crystal & symmetry & case & method & result & expt. \\
\hline
trigonal Al$_{5}$GaN$_{5}$P & P3m1, trigonal & - & PBE & density of states within about 0.4 eV of the Fermi energy 0.088 states/eV per atom & - \\
rutile titanium dioxide & P4$_{2}$/mnm, tetragonal & +1% [100] uniaxial strain & PBEsol & total (electronic + ionic) dielectric constant 495.1 & unstrained TiO2 (rutile, P42/mnm): static permittivity 85 (ceramic, 99.5% TiO2) \\